Simulation summary

## cubic Ni3PtAl8 (space group Pm-3m)
PBEsol results
compression modulus: 125 GPa

## tetragonal ordered RuGa0.5Al0.5 (space group P4/mmm)
PBEsol results
compression modulus: 226 GPa

## tetragonal Ta3B2 (space group P4/mbm)
PET-OMAD-S (machine-learned potential) results
compression modulus: 247 GPa

## monoclinic ordered GaTe0.25Se0.5S0.25 (space group Cm)
SevenNet-0+D3(BJ) (machine-learned potential) results
compression modulus: 25 GPa

## Sc2RuNi (space group P4/mmm)
PET-OMAD-S (machine-learned potential) results
compression modulus: 123 GPa

## tetragonal ordered Ca3Mg0.5Cd1.5In0.5Ga0.5 (space group I4mm)
PBEsol results
compression modulus: 35 GPa

## TaNbV4 (space group F-43m)
PBEsol results
compression modulus: 206 GPa

## Ni2CuZn (space group C2/m)
PET-OMat-S (machine-learned potential) results
compression modulus: 163 GPa

## rhombohedral ordered AlP0.25As0.25Sb0.5 (space group R3m)
PET-OMat-S+D3(BJ) (machine-learned potential) results
compression modulus: 63 GPa

## HfScNi4Si4 (space group Cmmm)
PET-OMAD-S (machine-learned potential) results
compression modulus: 162 GPa

## tetragonal SrIrGa3 (space group I4mm)
PBEsol results
compression modulus: 76 GPa

## orthorhombic LaYGaAl (space group Amm2)
HSE06 results
compression modulus: 56 GPa

## MgHgSn2P4 (space group I-4)
MACE-MPA-0 (machine-learned potential) results
compression modulus: 66 GPa

## tetragonal FeRuSi2 (space group P4/mmm)
r2SCAN results
compression modulus: 267 GPa

## orthorhombic Ti3Ge (space group Cmcm)
PET-OMat-S (machine-learned potential) results
compression modulus: 120 GPa

## trigonal NaGaAsH (space group P3m1)
PET-OMAD-S (machine-learned potential) results
compression modulus: 34 GPa

## rhombohedral ScMg3AlO6 (space group R3m)
rigid-ion Morse (force field) results
compression modulus: 159 GPa

## trigonal In4GaAlP6 (space group P3m1)
GFN1-xTB (tight binding) results
compression modulus: 69 GPa

## cubic Nb3AsN (space group Pm-3m)
MACE-MPA-0 (machine-learned potential) results
compression modulus: 258 GPa

## tetragonal ZnBe4Se2Te3 (space group I-4m2)
MACE-MPA-0 (machine-learned potential) results
compression modulus: 65 GPa

## orthorhombic Nb3Ir5 (space group Amm2)
MACE-MPA-0 (machine-learned potential) results
compression modulus: 301 GPa

## AlB2N3 (space group Imm2)
PBEsol results
compression modulus: 302 GPa

## tetragonal NaMg2AlTe4 (space group I-42m)
PET-MAD-S 1.6 (machine-learned potential) results
compression modulus: 32 GPa

## trigonal BaScZn2Ge2 (space group P-3m1)
PBEsol results
compression modulus: 61 GPa

## cubic TiTaVRh (space group F-43m)
PET-OMAD-S (machine-learned potential) results
compression modulus: 185 GPa

## W2Se3Te (space group P-6m2)
rVV10 results
compression modulus: 49 GPa

## orthorhombic ordered In0.5Al0.5P0.5Sb0.5 (space group P2221)
PET-OMAD-S (machine-learned potential) results
compression modulus: 57 GPa

## trigonal TiTaSi3C5 (space group P3m1)
HSE06 results
compression modulus: 210 GPa

## hexagonal ordered BaAg3Al0.5Ga1.5 (space group P-6m2)
PBEsol results
compression modulus: 66 GPa

## WPd2 (space group Immm)
PBEsol results
compression modulus: 271 GPa

## Ca3PCl3 (space group Pm-3m)
PBEsol results
compression modulus: 44 GPa

## trigonal Pd2Ga3 (space group P-3m1)
HSE06 results
compression modulus: 120 GPa